DFT results

HSE06 hybrid DFT gives Pb3SnSe3S [Cm] (remark: doubtful: it includes the strain energy of another functional's geometry) an energy of mixing from Pb3SnS4 and Pb3SnSe4 in the C2/m structure of 2.170 meV/atom.